Zr8C4O [P-4m2] by optPBE-vdW => DOS within ~0.4 eV of EF 0.542 states/eV per atom